DFT results

At the PBEsol on r2SCAN+rVV10 geometries level, a free-standing (001) film of 6 cation layers cut from antipolar orthorhombic (Pbca) HfO2 (indexed on a 10.0 × 5.2 × 5.0 Å cell, bare, doped with 2 La for Hf and 1 O vacancy per 52 Å² cell, dopants in the outermost cation layer) (remark: the same calculation in r2SCAN+rVV10 missed its lab check) shows a segregation energy from the film's middle (negative if favorable) of -1.107 eV per La. According to r2SCAN on r2SCAN+rVV10 geometries, a free-standing (0001) film of 7 cation layers cut from wurtzite (P63mc) AlN (2×2 cell, with 3 × (OH⁻ added on the positive face and H⁺ added on the negative face), doped with 1 La for Al per 33 Å² cell, dopants in the outermost cation layer at the polarization's negative face) (remark: the same calculation in r2SCAN+rVV10 missed its lab check; includes a lasting rearrangement of the host) has a segregation energy from the film's middle (negative if favorable) of -2.313 eV per La. At the r2SCAN on r2SCAN+rVV10 geometries level, a free-standing (100) slab of polar orthorhombic (Pca21) Hf0.5Zr0.5O2 with 6 cation layers (polar axis c, Hf and Zr in alternate planes, 1×2 cell, bare, doped with 1 La for Hf and 1 F for O per 51 Å² cell, dopants in the outermost cation layer at the face with the lower vacuum level before doping) (remark: the same calculation in r2SCAN+rVV10 missed its lab check; the doped film is only metastable) shows a segregation energy from the film's middle (negative if favorable) of -2.250 eV per La.